Crystal, Space group, Case, Method, Remark, ΔE_rxn per atom removed (overall reaction) [eV]
MgF2 bulk, P42/mnm, etch reaction MgF2(s) + Htfac(g) → MgF(tfac)(g) + HF(g) (tfac = trifluoroacetylacetonate), rev-vdW-DF2//r2SCAN+rVV10, only r2SCAN+rVV10 has a lab check's verdict, 3.09
SrF2(111), -, "reaction Sr* + 2 F* + 2 CO(g) → Sr vacancy + SrF2(CO)2(g) at a top Sr atom (originally bonded to 7 F), A = 1.29 nm² per surface cell", r2SCAN+rVV10, not checked against measurements, 6.10
fivefold site of GaF3(01-12), -, "reaction Ga* + 3 F* + 3 Hacnac(g) → Ga vacancy + Ga(acnac)3(g) + 3 HF(g) (acnac = 4-iminopent-2-en-2-olate) at a top Ga atom (originally bonded to 5 F), A = 2.01 nm² per surface cell", r2SCAN+rVV10, this method missed its lab check on which materials etch, 3.95
fluorinated anatase TiO2(101) at 10.3 F/nm², -, "reaction Ti* + 4 F* + 4 SiI4(g) → Ti vacancy + TiI4(g) + 4 SiFI3(g) at a top Ti atom (originally bonded to 4 O and 2 F), A = 1.16 nm² per surface cell", HSE06-D3(BJ)//r2SCAN+rVV10, r2SCAN+rVV10 missed its lab check on which materials etch, 2.91